monoclinic HfO2 in P2_1/c, no. 14, C incorporated on the O sublattice neighboring Sc incorporated on the Hf sublattice, charge +1, spin 1, on the O site with 3 Hf at a mean 2.08 Å, about C1 symmetry, nucleus: Hf with 7 O at 2.03 to 2.32 Å, 3.16 Å from the atom with the most spin | HSE06 (remark: the ground state is unsure) | local spin population from Voronoi analysis 0.020 electrons | N_s↑ − N_s↓ in the atom's PAW sphere 0.001 electrons | p-orbital spin population in the atom's PAW sphere 0.001 electrons | d-projected spin magnetization within the atom's PAW sphere 0.016 electrons
4H-SiC in P6_3mc, no. 186, Cl incorporated on the C sublattice neighboring Ti incorporated on the Si sublattice, 4H polytype, charge 0, spin 1/2, on the quasi-cubic site of C and the quasi-cubic site of Si, about Cs symmetry, nucleus: Si with 4 C at 1.83 to 1.90 Å, 3.23 Å from the atom with the most spin, mean of 2 alike | r²SCAN on HSE06 geometries (remark: the ground state is unsure) | local spin population from Voronoi analysis 0.007 electrons